HSE06 hybrid DFT predicts that Ag2ScGaSSe3 [P1] has a calculated energy band gap of 2.49 eV.
WC gives NaRb2N [C2] a lowest optical phonon frequency at Γ (imaginary shown as negative) of 55.41 cm^-1.